First-principles data

At the HSE06 level, the oxygen self-interstitial in beta-gallium oxide in C2/m (total magnetic moment 1 μB for q = +1 and 0 μB for q = 0) (remark: such values missed their lab check) shows a Franck–Condon energy EFC in final charge state +1, from the ground-state geometry of initial charge state 0 of 1.46 eV, an electron–phonon coupling strength (Huang–Rhys factor) in charge state +1, from the geometry of charge state 0 of 45, a 1D effective phonon energy ħΩ, charge +1, +1/0 CCD of 28 meV, a Franck–Condon energy EFC in final charge state 0, from the ground-state geometry of initial charge state +1 of 1.76 eV, an electron–phonon coupling strength (Huang–Rhys factor) in charge state 0, from the geometry of charge state +1 of 42 and a 1D effective phonon energy ħΩ, charge 0, +1/0 CCD of 38 meV.
At the r²SCAN level, aluminum substituting for silicon complexed with interstitial hydrogen in beta-silicon nitride in P63/m (spin magnetic moments of 0 and 1 μB in charge states 0 and -1, respectively, metastable in charge state -1) (remark: one charge is never the lowest (negative U); one charge would lose its carrier to a band; such values missed their lab check) shows a Franck–Condon energy EFC in final charge state 0, from the ground-state geometry of initial charge state -1 of 1.81 eV, an electron–phonon coupling strength (Huang–Rhys factor) in charge state 0, from the geometry of charge state -1 of 30, a 1D effective phonon energy ħΩ, charge 0, 0/-1 CCD of 57 meV, a 1D effective phonon energy ħΩ, charge -1, 0/-1 CCD of 49 meV and a PL FWHM (0 K, hole capture, initial charge -1) of 0.86 eV.
At the HISS level, interstitial hydrogen in 2H-tungsten disulfide in P63/mmc (total magnetic moment 1 μB for q = 0 and 0 μB for q = -1) (remark: such values missed their lab check) shows a Franck–Condon energy EFC in final charge state 0, from the ground-state geometry of initial charge state -1 of 0.12 eV, an electron–phonon coupling strength (Huang–Rhys factor) in charge state 0, from the geometry of charge state -1 of 5.9, a 1D effective phonon energy ħΩ, charge 0, 0/-1 CCD of 20 meV, a Franck–Condon energy EFC in final charge state -1, from the ground-state geometry of initial charge state 0 of 0.15 eV, an electron–phonon coupling strength (Huang–Rhys factor) in charge state -1, from the geometry of charge state 0 of 6.4 and a 1D effective phonon energy ħΩ, charge -1, 0/-1 CCD of 23 meV.
According to HISS, substitutional bismuth complexed with substitutional bismuth in silicon (Si) (total magnetic moment 0 μB for q = +2 and 1 μB for q = +1) (remark: one charge is never the lowest (negative U); the pair isn't bound at some charges; such values missed their lab check) has a Franck–Condon energy EFC in final charge state +2, from the ground-state geometry of initial charge state +1 of 0.01 eV, an electron–phonon coupling strength (Huang–Rhys factor) in charge state +2, from the geometry of charge state +1 of 0.60, a 1D effective phonon energy ħΩ, charge +2, +2/+1 CCD of 24 meV, a Franck–Condon energy EFC in final charge state +1, from the ground-state geometry of initial charge state +2 of 0.01 eV, an electron–phonon coupling strength (Huang–Rhys factor) in charge state +1, from the geometry of charge state +2 of 0.58 and a 1D effective phonon energy ħΩ, charge +1, +2/+1 CCD of 24 meV.
At the HSE06 level, fluorine substituting for oxygen complexed with interstitial fluorine in IGZO (InGaZnO4) in P2/m (cation-ordered cell, O site with 2 Ga + 2 Zn neighbours and average bond length 1.99 Å, M = 1 μB at charge +1, M = 0 μB at charge 0) (remark: from an extrapolated curve; such values missed their lab check) shows a Franck–Condon energy EFC in final charge state +1, from the ground-state geometry of initial charge state 0 of 1.00 eV and an electron–phonon coupling strength (Huang–Rhys factor) in charge state +1, from the geometry of charge state 0 of 37.
According to r²SCAN, an oxygen–zirconium divacancy in HZO (HfZrO4) in Pc (O site, CN = 1 Hf + 2 Zr, ⟨d⟩ = 2.11 Å, M = 0 μB (q = -2) and 1 μB (q = -3)) (remark: such values missed their lab check) has a Franck–Condon energy EFC in final charge state -2, from the ground-state geometry of initial charge state -3 of 1.10 eV, an electron–phonon coupling strength (Huang–Rhys factor) in charge state -2, from the geometry of charge state -3 of 33, a 1D effective phonon energy ħΩ, charge -2, -2/-3 CCD of 28 meV and a 1D effective phonon energy ħΩ, charge -3, -2/-3 CCD of 28 meV.
At the HSE06 level, magnesium substituting for silicon complexed with interstitial fluorine in 4H-silicon carbide (quasi-cubic Si site, spin moment 1 μB in charge state 0 and 0 μB in charge state -1) (remark: such values missed their lab check) shows a Franck–Condon energy EFC in final charge state 0, from the ground-state geometry of initial charge state -1 of 0.43 eV, an electron–phonon coupling strength (Huang–Rhys factor) in charge state 0, from the geometry of charge state -1 of 12, a 1D effective phonon energy ħΩ, charge 0, 0/-1 CCD of 30 meV, a Franck–Condon energy EFC in final charge state -1, from the ground-state geometry of initial charge state 0 of 0.49 eV, an electron–phonon coupling strength (Huang–Rhys factor) in charge state -1, from the geometry of charge state 0 of 16 and a 1D effective phonon energy ħΩ, charge -1, 0/-1 CCD of 26 meV.
According to r²SCAN, Mn on Ti's site in rutile TiO2 in P42/mnm (net spin 4 μB at charge -1 and 5 μB at charge -2) (remark: depends on the cell's size; such values missed their lab check) has a Franck–Condon energy EFC in final charge state -1, from the ground-state geometry of initial charge state -2 of 0.94 eV, an electron–phonon coupling strength (Huang–Rhys factor) in charge state -1, from the geometry of charge state -2 of 18, a 1D effective phonon energy ħΩ, charge -1, -1/-2 CCD of 44 meV and a 1D effective phonon energy ħΩ, charge -2, -1/-2 CCD of 39 meV.
At the r²SCAN level, C on O's site next to a vacancy of O in α-Al2O3 in R-3c (net spin 1 μB at charge +1 and 0 μB at charge 0, in a metastable form at charge +1) (remark: such values missed their lab check) shows a Franck–Condon energy EFC in final charge state +1, from the ground-state geometry of initial charge state 0 of 1.25 eV, an electron–phonon coupling strength (Huang–Rhys factor) in charge state +1, from the geometry of charge state 0 of 18, a 1D effective phonon energy ħΩ, charge +1, +1/0 CCD of 58 meV, a Franck–Condon energy EFC in final charge state 0, from the ground-state geometry of initial charge state +1 of 1.22 eV, an electron–phonon coupling strength (Huang–Rhys factor) in charge state 0, from the geometry of charge state +1 of 18 and a 1D effective phonon energy ħΩ, charge 0, +1/0 CCD of 58 meV.
At the DD-r2SCAN level, tin substituting for gallium complexed with interstitial hydrogen in gallium nitride (GaN) (spin magnetic moments of 0 and 1 μB in charge states +2 and +1, respectively, metastable in charge state +2) (remark: one charge is never the lowest (negative U); the pair isn't bound at some charges; from an extrapolated curve; such values missed their lab check) shows a Franck–Condon energy EFC in final charge state +1, from the ground-state geometry of initial charge state +2 of 1.65 eV.
According to r2SCAN+rVV10 with HSE06 band edges, rhodium substituting for aluminum in GaAlSb2 in P-4m2 (alloy with ordered site occupancies) (remark: a lower state may be missing; unreliable, as a larger cell changes the relaxation energy greatly) has a Franck-Condon shift dFC for capture of an electron by a center of charge +1 of 0.21 eV and an average phonon energy ⟨ħω⟩ for electron trapping at a defect of charge +1 of 14 meV.
According to DD-RSH-CAM, potassium substituting for gallium in CuAu-I GaAlAs2 (alloy with ordered site occupancies) (remark: a charge may not be stable; unreliable, as a larger cell changes the relaxation energy greatly) has a structural relaxation energy after a defect of charge -2 captures a hole of 0.21 eV and a mean phonon energy of the q → q + 1 hole-capture transition with q = -2 of 22 meV.